First-principles data

Calculations on a germanium-on-boron substitution in hexagonal B2Zr [P6/mmm, no. 191] (chemical potentials bounded by the elemental phases or spontaneous vacancy formation, competing compounds not considered) with r2SCAN meta-GGA (remark: not checked against measurements; may not be converged with the cell's size) yield a defect formation energy of dissolved Ge, Zr-rich chemical potentials, bulk Ge reference of 1.62 eV and a defect formation energy of dissolved Ge, B-rich chemical potentials, bulk Ge reference of 3.22 eV.

Calculations on a silver-on-niobium substitution in tetragonal Al3Nb [I4/mmm, no. 139] (chemical potentials bounded by the elemental phases or spontaneous vacancy formation, competing compounds not considered) with r2SCAN meta-GGA (remark: not checked against measurements) yield a defect formation energy of dissolved Ag, Nb-rich chemical potentials, bulk Ag reference of 2.78 eV and a defect formation energy of dissolved Ag, Al-rich chemical potentials, bulk Ag reference of 0.85 eV.

Calculations on one Cl2 molecule in Si22C22O33H66 model of organosilicate glass (SiCOH) with a methyl-to-silicon ratio of 1 (most favorable site in one cell, center to nearest glass atom 1.91 Å before insertion, shortest contact after insertion 2.68 Å for Cl–H) with rev-vdW-DF2 on r²SCAN+rVV10 geometries (remark: not checked against measurements; the glass is a bond-switching model; for the intact gas, which may also react with the glass) yield a solution energy E_sol (gas-phase reference, negative = bound) of -0.39 eV.

Calculations on interstitial P in amorphous Ni60Nb40 (optimized from starting points in the largest free-volume pockets, avg. over sites) with PBEsol on r²SCAN geometries (remark: not checked against measurements; a learned potential made the glass) yield a solution energy relative to bulk P of -1.82 eV and a solution energy at the saddle point of the lowest-barrier hop, relative to bulk P of -0.72 eV.

Calculations on interstitial Ti in amorphous La2O3 (charge state +4, E_F at midgap, averaged over the lowest-energy site of each cell) with r2SCAN meta-GGA (remark: not checked against measurements; a learned potential made the glass; the glass settled further in some cells) yield a solution energy relative to bulk Ti of -5.54 eV and an E_sol vs. isolated Ti atom of -10.19 eV.

With RPBE on rescaled r²SCAN geometries, we obtain for a fluorine interstitial in tetragonal CNTi2 [I41/amd, no. 141] (most stable site, F takes a site of N and pushes that atom out, F next to 6 Ti and 2 C and 1 N, one N atom moved from its own site to a site of C, host C displaced off the lattice sites, F taken from HF with release of H2) (remark: not checked against measurements; the lowest interstitial has a host atom off its site, which may take a high barrier to reach; in the undisturbed crystal it would dissolve less, bind to vacancies much more strongly and perhaps move faster) a heat of solution without zero-point correction of 3.81 eV and a ΔE_sol (with r2SCAN ZPE correction) of 3.76 eV.

Calculations on K on Ti's site in TiB2 [P6/mmm] with r2SCAN meta-GGA (remark: not checked against measurements; may not be converged with the cell's size) yield a solution energy of K relative to bulk K and bulk Ti of 9.57 eV.

With r²SCAN+rVV10 on rescaled r²SCAN geometries, we obtain for I trapped at a vacancy of Si in RuSi [Pm-3m] (I next to 8 Ru and 6 Si, including the vacancy's formation, I taken from I2 gas, removed Si referred to the pure element) (remark: not checked against measurements) a heat of solution without zero-point correction of 6.27 eV and a ΔE_sol (with r2SCAN ZPE correction) of 6.30 eV.

Calculations on O trapped at a vacancy of Si in MoSi2 [I4/mmm] (O next to 2 Si and 1 Mo, including the vacancy's formation, O taken from H2O with release of H2, removed Si referred to the pure element) with r2SCAN meta-GGA (remark: not checked against measurements; vacancy energies converge slowly with the cell's size in this crystal) yield a heat of solution without zero-point correction of 3.94 eV and a dissolution energy including zero-point vibrational energy of 3.71 eV.

With PBEsol on r²SCAN geometries, we obtain for an antimony-on-tantalum substitution in cubic CTa [Fm-3m, no. 225] (chemical potentials bounded by the elemental phases or spontaneous vacancy formation, competing compounds not considered) (remark: not checked against measurements) a defect formation energy of dissolved Sb, Ta-rich chemical potentials, bulk Sb reference of 5.29 eV and a defect formation energy of dissolved Sb, C-rich chemical potentials, bulk Sb reference of 4.86 eV.

Calculations on an iridium-on-hafnium substitution in cubic CHf [Fm-3m, no. 225] with optB86b-vdW on r²SCAN geometries (remark: not checked against measurements) yield a solution energy of Ir relative to bulk Ir and bulk Hf of 4.51 eV.

Calculations on atomic La incorporated interstitially in silicon-rich a-SiN:H ([H] = 13 at.%) (charge state +3, E_F at midgap, averaged over the lowest-energy site of each cell) with r²SCAN+rVV10 on r²SCAN geometries (remark: not checked against measurements; the glass is a bond-switching model) yield a solution energy relative to bulk La of 0.44 eV and an E_sol vs. isolated La atom of -3.77 eV.

Calculations on an extra Co atom in amorphous GeS2 (charge 0, mean over cells' lowest sites) with HSE06 on r²SCAN geometries (remark: not checked against measurements; a learned potential made the glass; the guest binds to a flaw of the glass in some cells) yield an E_sol vs. isolated Co atom of -4.26 eV.

Calculations on a magnesium-on-niobium substitution in cubic CNb [Fm-3m, no. 225] (chemical potentials bounded by the elemental phases or spontaneous vacancy formation, competing compounds not considered) with r2SCAN meta-GGA (remark: not checked against measurements) yield a defect formation energy of dissolved Mg, Nb-rich chemical potentials, bulk Mg reference of 0.33 eV and a defect formation energy of dissolved Mg, C-rich chemical potentials, bulk Mg reference of 0.27 eV.

Calculations on a lanthanum-on-aluminum substitution in cubic AlSc [Pm-3m, no. 221] (chemical potentials bounded by the elemental phases or spontaneous vacancy formation, competing compounds not considered) with PBEsol on r²SCAN geometries (remark: not checked against measurements; may not be converged with the cell's size) yield a defect formation energy of dissolved La, Sc-rich chemical potentials, bulk La reference of 1.67 eV and a defect formation energy of dissolved La, Al-rich chemical potentials, bulk La reference of 2.60 eV.

With optB86b-vdW on r²SCAN geometries, we obtain for Sb on Ni's site in Ni2Si [Pnma] (the lowest of the inequivalent sites) (remark: not checked against measurements) a solution energy of Sb relative to bulk Sb and bulk Ni of 4.18 eV.

With PBEsol on r²SCAN geometries, we obtain for interstitial Rh in amorphous As2Se3 (q = 0, ensemble mean over amorphous models, lowest-energy site in each) (remark: not checked against measurements; a learned potential made the glass; the guest binds to a flaw of the glass in some cells) a solution energy relative to bulk Rh of -0.49 eV and an E_sol vs. isolated Rh atom of -7.17 eV.

With r²SCAN+rVV10, we obtain for one NO molecule in a-SiO2 (normal density, bond-switching model) (at the minimum-energy site of one simulation cell, centre 3.2 Å from the closest atom of the guest-free glass, closest contact O···O = 3.16 Å) (remark: not checked against measurements; the glass is a bond-switching model; the search can miss sites where the gas takes an electron or reacts) a solution energy E_sol (gas-phase reference, negative = bound) of -0.32 eV and a change in zero-point energy on dissolution of 0.02 eV.

Calculations on one Ar atom captured by the Al monovacancy in tetragonal Al3Ru2 [I4/mmm, no. 139] (Ar at V_Al, lowest-energy of the inequivalent Al sites, CN = 5 Ru + 9 Al, E_f of V_Al included, μ_Ar from Ar gas, μ_Al from pure Al) with r²SCAN+rVV10 on rescaled r²SCAN geometries (remark: not checked against measurements) yield a heat of solution without zero-point correction of 8.82 eV and a ΔE_sol (with r2SCAN ZPE correction) of 8.85 eV.

With PBEsol on rescaled r²SCAN geometries, we obtain for one B atom captured by the Nb monovacancy in hexagonal NbSi2 [P6222, no. 180] (B coordinated by 4 Si, vacancy formation energy included, referenced to α-rhombohedral B and elemental Nb) (remark: not checked against measurements) a heat of solution without zero-point correction of 4.37 eV.

With PBEsol on r²SCAN geometries, we obtain for a bismuth-on-titanium substitution in orthorhombic Si2Ti [Fddd, no. 70] (chemical potentials bounded by the elemental phases or spontaneous vacancy formation, competing compounds not considered) (remark: not checked against measurements) a defect formation energy of dissolved Bi, Ti-rich chemical potentials, bulk Bi reference of 5.93 eV and a defect formation energy of dissolved Bi, Si-rich chemical potentials, bulk Bi reference of 3.92 eV.

With PBEsol on r²SCAN geometries, we obtain for a single La interstitial in amorphous SiOₓ, x = 1.75 (q = 0, ensemble mean over amorphous models, lowest-energy site in each) (remark: not checked against measurements; the glass is a bond-switching model) a solution energy relative to bulk La of 0.47 eV and an E_sol vs. isolated La atom of -4.27 eV.

Calculations on a niobium-on-aluminum substitution in hexagonal AlCV2 [P63/mmc, no. 194] with RPBE on r²SCAN geometries (remark: not checked against measurements) yield a solution energy of Nb relative to bulk Nb and bulk Al of 0.92 eV.

With PBEsol on r²SCAN geometries, we obtain for an antimony-on-tantalum substitution in tetragonal N5Ta4 [I4/m, no. 87] (chemical potentials bounded by the elemental phases or spontaneous vacancy formation, competing compounds not considered) (remark: not checked against measurements) a defect formation energy of dissolved Sb, Ta-rich chemical potentials, bulk Sb reference of 6.64 eV and a defect formation energy of dissolved Sb, N-rich chemical potentials, bulk Sb reference of 3.81 eV.